First-principles data

At the DFT (r2SCAN) level, Al2Au8La (P-1) shows a N(E_F) with SOC of 0.31 per eV per atom.

At the DFT (r2SCAN) level, Au4Ag4Mg (I4/mmm) shows a N(E_F) with SOC of 0.29 per eV per atom.

At the DFT (r2SCAN) level, IrNi9Ti2 (C2/m) shows a N(E_F) with SOC of 0.87 per eV per atom and an E_coh (SOC) of 5.03 eV/atom.

At the r2SCAN+rVV10 level, SnSr2GeSe5 (Cmc21) shows a N(E_F) with SOC of 0.17 per eV per atom.

At the DFT (r2SCAN) level, OsCaRa2O6 (Fm-3m) shows a N(E_F) with SOC of 0.41 per eV per atom.

According to DFT (r2SCAN), Al2AuFe (P4/mmm) has a N(E_F) with SOC of 0.24 per eV per atom.

According to DFT (r2SCAN), PtAuGa2 (C2/m) has a N(E_F) with SOC of 0.35 per eV per atom.

At the DFT (r2SCAN) level, RuCaSb (P4/nmm) shows a N(E_F) with SOC of 0.64 per eV per atom.

At the DFT (r2SCAN) level, Al4IrGd2Ge2 (I4/mmm) shows a N(E_F) with SOC of 0.21 per eV per atom.

According to DFT (r2SCAN), Al4Au3Y2Si (P-4m2) has a N(E_F) with SOC of 0.35 per eV per atom.

At the r2SCAN+rVV10 level, Ra4AsBr4 (C2/m) shows a N(E_F) with SOC of 0.42 per eV per atom.

According to DFT (r2SCAN), BiIn7Rb2 (P-4m2) has a N(E_F) with SOC of 0.41 per eV per atom.